Simulation summary

| Compound | Symmetry | Case | Method | Remark | Isotropic ⁴⁵Sc hyperfine coupling constant A_iso [MHz] | b(⁴⁵Sc) (where A_∥ = a + 2b) [MHz] |
|---|---|---|---|---|---|---|
| HfSiO4 | I41/amd | Sc on Hf's site, charge 0, spin 1/2, about C1 symmetry, nucleus: Sc with 8 O at 2.08 to 2.71 Å, part of the defect, 2.71 Å from the atom with the most spin | r2SCAN on HSE06 geometries | transition-metal guests' couplings missed their lab check; a lower, rearranged state exists | -7.04 | 0.95 |
| monoclinic ZrO2 | - | defect pair of Sc on the Zr site and Ga on the Zr site, charge -1, spin 1/2, about C1 symmetry, nucleus: Sc with 7 O at 2.06 to 2.29 Å, part of the defect, 2.29 Å from the atom with the most spin | PBEsol on HSE06 geometries | transition-metal guests' couplings missed their lab check; this charge is never the stable one | -8.54 | 0.31 |
| wurtzite GaN | - | defect pair of the N self-interstitial and Sc on the Ga site, charge +1, spin 1, about Cs symmetry, nucleus: Sc with 6 N at 2.03 to 2.64 Å, part of the defect, 2.12 Å from the atom with the most spin | PBEsol on HSE06 geometries | transition-metal guests' couplings missed their lab check | 25.2 | 3.03 |